InGaAl3P5 [Imm2] / GFN1-xTB (tight binding) / volume: 22.5 Å³/atom